Ir2In2Ga (space group Ibam) by r²SCAN -> principal component of the electric field gradient at the indium site 20.0 ×10²¹ V/m², EFG asymmetry parameter η at the In site 0.95, modulus of the indium nuclear quadrupole coupling e²Qq/h 373 MHz, highest-frequency In NQR line 57.3 MHz, principal component of the electric field gradient at the gallium site 12.6 ×10²¹ V/m², EFG asymmetry parameter η at the Ga site 0.81
Ba2Pt6ZnAs (space group C2/m) by r²SCAN -> principal component of the electric field gradient at the barium site 3.06 ×10²¹ V/m², EFG asymmetry parameter η at the Ba site 0.86, modulus of the barium nuclear quadrupole coupling e²Qq/h 17.5 MHz, highest-frequency Ba NQR line 9.75 MHz, principal component of the electric field gradient at the zinc site -9.18 ×10²¹ V/m², EFG asymmetry parameter η at the Zn site 0.26
BaScMg4 (space group F-43m) by r²SCAN -> principal component of the electric field gradient at the barium site 0.00 ×10²¹ V/m², principal component of the electric field gradient at the scandium site 0.00 ×10²¹ V/m², principal component of the electric field gradient at the magnesium site 0.11 ×10²¹ V/m², EFG asymmetry parameter η at the Mg site 0.00, modulus of the magnesium nuclear quadrupole coupling e²Qq/h 0.552 MHz, highest-frequency Mg NQR line 0.165 MHz
BaRu4Sb12 (space group Im-3) by r²SCAN -> principal component of the electric field gradient at the barium site 0.00 ×10²¹ V/m², principal component of the electric field gradient at the ruthenium site 4.67 ×10²¹ V/m², EFG asymmetry parameter η at the Ru site 0.00, modulus of the ruthenium nuclear quadrupole coupling e²Qq/h 52.0 MHz, highest-frequency Ru NQR line 15.6 MHz, principal component of the electric field gradient at the antimony site -18.1 ×10²¹ V/m²
Cs2Cu2TiSe4 (space group P42/mcm) by r²SCAN+rVV10 -> principal component of the electric field gradient at the selenium site 10.2 ×10²¹ V/m², EFG asymmetry parameter η at the Se site 0.59
LaNi2GaAs (space group P4/nmm) by r²SCAN -> principal component of the electric field gradient at the lanthanum site 3.94 ×10²¹ V/m², EFG asymmetry parameter η at the La site 0.00, modulus of the lanthanum nuclear quadrupole coupling e²Qq/h 19.6 MHz, highest-frequency La NQR line 4.21 MHz, principal component of the electric field gradient at the gallium site -2.64 ×10²¹ V/m², EFG asymmetry parameter η at the Ga site 0.00
TiTa2Se6 (space group C2/m) by r²SCAN+rVV10 -> principal component of the electric field gradient at the titanium site -3.18 ×10²¹ V/m², EFG asymmetry parameter η at the Ti site 0.19, modulus of the titanium nuclear quadrupole coupling e²Qq/h 19.0 MHz, highest-frequency Ti NQR line 4.05 MHz, principal component of the electric field gradient at the tantalum site -16.4 ×10²¹ V/m², EFG asymmetry parameter η at the Ta site 0.07
W5Al (space group Cmmm) by r²SCAN -> principal component of the electric field gradient at the aluminum site -0.60 ×10²¹ V/m², EFG asymmetry parameter η at the Al site 0.52, modulus of the aluminum nuclear quadrupole coupling e²Qq/h 2.12 MHz, highest-frequency Al NQR line 0.607 MHz